DFT results

formula	system	theory	remark	ω_harm [cm^-1]
(2×1) Si(001) with H termination everywhere else	gain peak (mostly the antisymmetric deformation of CH3 bonded to Ge) in the infrared difference spectrum (after less before, reacting groups only, field normal to the surface, 20 cm-1 line width) of the step SiH3CH3(g) → SiH3* + CH3* (at the two atoms of one dimer (bare Ge and bare Ge)), cell covering 2.4 square nanometres	r²SCAN+rVV10	the product may have lower forms	1440